formula	theory	remark	result
rhombohedral KSmS2 (0001)/orthorhombic MgTe2O5 (010) junction	r²SCAN+rVV10	-	work of separation (WoS) 0.229 J m⁻²; shortest interatomic distance across the interface 2.69 angstrom; interface dipole -1.21 eV
tetragonal YPO4 (100)/cubic ZrO2 (111) junction	r²SCAN+rVV10	-	work of separation (WoS) 1.46 J m⁻²; shortest interatomic distance across the interface 2.15 angstrom; interface dipole 0.377 eV
fcc Co (110)/cubic Rb2SnCl6 (110) junction, fit 3	r²SCAN+rVV10	this method failed a lab check: work of separation	work of separation (WoS) 1.23 J m⁻²
body-centered cubic Li (100)/MgCu2-type YNi2 (100) junction	r²SCAN+rVV10	-	work of separation (WoS) 1.79 J m⁻²; shortest interatomic distance across the interface 2.58 angstrom; Φ(Li) − Φ(YNi2) -1.01 eV
P42/mnm TaO2(100) on I-42m Cu2CdSnTe4(101)	r²SCAN+rVV10	this method failed a lab check: work of separation	work of separation (WoS) 0.664 J m⁻²
scheelite-type SrZnF4 (001)/cubic ZnS (100) junction	r²SCAN+rVV10	-	work of separation (WoS) 0.974 J m⁻²; shortest interatomic distance across the interface 2.09 angstrom; interface dipole -0.939 eV
α-CaF2 (110)/orthorhombic Sr2PdO3 (001) junction	r²SCAN+rVV10	-	work of separation (WoS) 1.40 J m⁻²; shortest interatomic distance across the interface 2.31 angstrom; interface dipole 0.424 eV
orthorhombic Zr2Se (010)/fcc Cu (100) junction, fit 3	r²SCAN+rVV10	-	work of separation (WoS) 2.63 J m⁻²; shortest interatomic distance across the interface 2.44 angstrom; Φ(Zr2Se) − Φ(Cu) -0.960 eV
cubic KZnF3 (100)/tetragonal La2O2Te (102) junction	r²SCAN+rVV10	-	work of separation (WoS) 1.24 J m⁻²; shortest interatomic distance across the interface 1.98 angstrom; interface dipole 0.917 eV
cubic YMg (100)/cubic BaO (100) junction	r²SCAN+rVV10	this method failed a lab check: work of separation	work of separation (WoS) 1.73 J m⁻²
zinc-blende BN (110)/cubic Ge (110) junction, fit 4	r²SCAN+rVV10	-	work of separation (WoS) 0.566 J m⁻²; shortest interatomic distance across the interface 1.94 angstrom; interface dipole 0.304 eV
cubic CsPbBr3 (110)/cubic InP (110) junction	r²SCAN+rVV10	-	work of separation (WoS) 0.503 J m⁻²; shortest interatomic distance across the interface 2.75 angstrom; interface dipole -0.170 eV
CaF2-type NiSi2 (110)/orthorhombic YSi (010) junction, fit 2	r²SCAN+rVV10	-	work of separation (WoS) 2.22 J m⁻²; shortest interatomic distance across the interface 2.67 angstrom; Φ(NiSi2) − Φ(YSi) 2.29 eV
CsCl-type YAg (110)/monoclinic YTaO4 (001) junction	r²SCAN+rVV10	this method failed a lab check: work of separation	work of separation (WoS) 1.66 J m⁻²
cubic SrPd2 (111)/hexagonal WSe2 (0001) junction	r²SCAN+rVV10	this method failed a lab check: work of separation	work of separation (WoS) 0.978 J m⁻²
3C-Ag (110)/β-BaB2O4 (11-20) junction	r²SCAN+rVV10	this method failed a lab check: work of separation	work of separation (WoS) 0.653 J m⁻²